Computed values

crystal & system & method & remark & segregation energy from a substitutional site in bulk Cu (negative if bound) [eV] \\
\hline
fcc Cu Σ3(111)[1$\bar{1}$0] symmetrical tilt grain boundary with Y solute & solute in place of a boundary-plane Cu atom, 1 per 0.66 nm² & r2SCAN & this method missed its lab check & 0.09 \\
Zn at the Cu(111)/N-terminated wurtzite AlN(000$\bar{1}$) coincidence interface & most stable interstitial site, one solute atom per 0.72 nm², matched at 13:9 surface cells, rotated by 13.9°, AlN strained by -2.2% and -2.2% & r2SCAN & not checked against measurements; an idealized interface, with no sites tried inside the AlN; the cell's two interfaces act on each other across the thin layer & -0.13 \\